HSE06 on r2SCAN geometries run on amorphous In-Ga-Zn oxide (In:Ga:Zn = 5:1:6), O atom (of a hydroxyl; neighbours Zn at 2.08 Å (which has 4 O), Zn at 2.13 Å (5 O), Zn at 2.16 Å (5 O); H at 0.978 Å; 0.98 Å from the defect) at interstitial H (charge -1; as a hydroxyl; nearest metals Zn at 2.3 Å, Zn at 2.4 Å, Zn at 2.8 Å, Zn at 2.8 Å and In at 2.8 Å) (remark: such values missed their lab check; a learned potential made the glass; it may ionize in a larger cell; metals trap two of the electrons, and in HSE06 such forms are almost never as stable as charge +1; includes a lasting rearrangement of the glass) finished: ¹⁷O C_Q = -5.37 MHz, quadrupolar asymmetry parameter η_Q = 0.43
LAK on r2SCAN geometries run on low-density a-InGaZnO4 (ρ = 4.75 g/cm³), O atom (bonded to 2 In and 1 Ga at 1.86 to 2.15 Å), defect-free, melt-quenched sample 4 (remark: such values missed their lab check; a learned potential made the glass) finished: ¹⁷O C_Q = 5.62 MHz
HSE06 on r2SCAN geometries run on indium zinc oxide (amorphous, 1 In per 1 Zn), O atom (bonded to 1 In and 3 Zn; 2.85 Å from the defect) at an O vacancy holding one H (charge +1; as H on metal; the missing O was bonded to 1 In and 3 Zn; nearest metals Zn at 1.9 Å, Zn at 2.0 Å, Zn at 2.2 Å, In at 2.4 Å and Zn at 3.0 Å) (remark: such values missed their lab check; a learned potential made the glass; the sign means little, as η is near 1) finished: ¹⁷O C_Q = 2.08 MHz
r²SCAN run on indium gallium oxide (amorphous, 1 In per 1 Ga), O atom (bonded to 2 In and 2 Ga; 3.01 Å from the defect) at an O vacancy holding one H (charge +1; as H on metal; the missing O was bonded to 4 In; nearest metals In at 2.2 Å, In at 2.3 Å, In at 2.4 Å, In at 2.5 Å and In at 3.7 Å) (remark: such values missed their lab check; a learned potential made the glass) finished: ¹⁷O C_Q = 2.46 MHz, quadrupolar asymmetry parameter η_Q = 0.25
LAK on r2SCAN geometries run on amorphous phase of In-Ga-Zn-O with 2:1:3 cation stoichiometry, O atom (of a hydroxyl; neighbours In at 2.11 Å (which has 5 O), In at 2.25 Å (6 O); H at 0.980 Å; 0.98 Å from the defect) at interstitial H (charge -1; as a hydroxyl; nearest metals In at 2.5 Å, Zn at 2.7 Å, In at 2.8 Å, In at 2.8 Å and In at 3.1 Å) (remark: such values missed their lab check; a learned potential made the glass; it may ionize in a larger cell; metals trap two of the electrons, and in HSE06 such forms are almost never as stable as charge +1; includes a lasting rearrangement of the glass) finished: ¹⁷O C_Q = -6.12 MHz, quadrupolar asymmetry parameter η_Q = 0.48
r2SCAN with semicore states run on indium zinc oxide (amorphous, 1 In per 3 Zn), O atom (bonded to 1 In and 3 Zn at 1.97 to 2.08 Å), defect-free, melt-quenched sample 4 (remark: such values missed their lab check; a learned potential made the glass) finished: ¹⁷O C_Q = -2.14 MHz
r²SCAN run on amorphous Ga-Zn oxide (Ga:Zn = 2:1), O atom (bonded to 2 Ga and 1 Zn; 2.73 Å from the defect) at an O vacancy holding one H (charge +1; as H on metal; the missing O was bonded to 3 Ga; nearest metals Ga at 1.9 Å, Ga at 2.4 Å, Ga at 2.6 Å, Ga at 3.0 Å and Zn at 3.3 Å) (remark: such values missed their lab check; a learned potential made the glass; includes a lasting rearrangement of the glass) finished: ¹⁷O C_Q = 5.63 MHz, quadrupolar asymmetry parameter η_Q = 0.88
HSE06 on r2SCAN geometries run on indium zinc oxide (amorphous, 1 In per 2 Zn), O atom (bonded to 2 In and 2 Zn; 3.97 Å from the defect) at interstitial H (charge +1; as a hydroxyl; nearest metals Zn at 2.3 Å, Zn at 2.4 Å, In at 2.4 Å, Zn at 2.4 Å and In at 2.8 Å) (remark: such values missed their lab check; a learned potential made the glass) finished: ¹⁷O C_Q = 3.69 MHz
r²SCAN run on amorphous Ga2O3, O atom (bonded to 3 Ga; 3.62 Å from the defect) at an O vacancy holding one H (charge -1; as H on metal; the missing O was bonded to 3 Ga; nearest metals Ga at 1.1 Å, Ga at 1.6 Å, Ga at 2.5 Å, Ga at 3.1 Å and Ga at 3.4 Å) (remark: such values missed their lab check; a learned potential made the glass; metals trap two of the electrons, and in HSE06 such forms are almost never as stable as charge +1) finished: ¹⁷O C_Q = 5.97 MHz, quadrupolar asymmetry parameter η_Q = 0.03
LAK on r2SCAN geometries run on amorphous phase of In-Ga-Zn-O with 3:1:2 cation stoichiometry, O atom (bonded to 2 In and 1 Zn at 1.90 to 2.06 Å), defect-free, melt-quenched sample 1 (remark: such values missed their lab check; a learned potential made the glass) finished: ¹⁷O C_Q = 4.94 MHz
r²SCAN run on amorphous phase of In-Ga-Zn-O with 4:2:3 cation stoichiometry, O atom (bonded to 2 In, 1 Ga and 1 Zn at 1.84 to 2.61 Å), defect-free, melt-quenched sample 2 (remark: such values missed their lab check; a learned potential made the glass) finished: ¹⁷O C_Q = 3.77 MHz, quadrupolar asymmetry parameter η_Q = 0.56
HSE06 on r2SCAN geometries run on amorphous In-Ga-Zn oxide (In:Ga:Zn = 4:1:1), O atom (bonded to 1 In, 2 Ga and 1 Zn; 2.67 Å from the defect) at an O vacancy holding two H (charge 0; as two H on metals; the missing O was bonded to 3 In and 1 Zn; nearest metals In at 2.1 Å, In at 2.1 Å, In at 2.1 Å, In at 3.3 Å and In at 3.8 Å) (remark: such values missed their lab check; a learned potential made the glass; includes a lasting rearrangement of the glass) finished: ¹⁷O C_Q = 3.09 MHz
r²SCAN run on amorphous phase of In-Ga-Zn-O with 2:1:1 cation stoichiometry, O atom (bonded to 2 In and 1 Ga at 1.85 to 2.07 Å), defect-free, melt-quenched sample 1 (remark: such values missed their lab check; a learned potential made the glass) finished: ¹⁷O C_Q = 4.72 MHz, quadrupolar asymmetry parameter η_Q = 0.45
LAK on r2SCAN geometries run on amorphous phase of In-Ga-Zn-O with 1:3:2 cation stoichiometry, O atom (bonded to 3 Ga and 1 Zn; 2.85 Å from the defect) at interstitial H (charge -1; as H on metal; nearest metals Ga at 1.6 Å, Zn at 1.8 Å, Ga at 3.0 Å, Ga at 3.3 Å and Zn at 3.4 Å) (remark: such values missed their lab check; a learned potential made the glass; usually not the lowest form at this charge) finished: ¹⁷O C_Q = 1.63 MHz
r²SCAN run on amorphous phase of In-Ga-Zn-O with 1:2:1 cation stoichiometry, O atom (bonded to 1 In, 1 Ga and 2 Zn; 3.45 Å from the defect) at interstitial H (charge +1; as a hydroxyl; nearest metals Ga at 2.5 Å, In at 2.7 Å, Zn at 2.7 Å, In at 2.9 Å and Ga at 2.9 Å) (remark: such values missed their lab check; a learned potential made the glass) finished: ¹⁷O C_Q = 2.20 MHz, quadrupolar asymmetry parameter η_Q = 0.62
HSE06 on r2SCAN geometries run on amorphous In-Ga-Zn oxide (In:Ga:Zn = 3:1:1), O atom (bonded to 1 In and 3 Zn; 2.91 Å from the defect) at an O vacancy holding one H (charge -1; as H on metal; the missing O was bonded to 3 In; nearest metals In at 1.8 Å, In at 2.0 Å, In at 2.5 Å, Zn at 2.6 Å and In at 3.6 Å) (remark: such values missed their lab check; a learned potential made the glass; metals trap two of the electrons, and in HSE06 such forms are almost never as stable as charge +1) finished: ¹⁷O C_Q = 3.78 MHz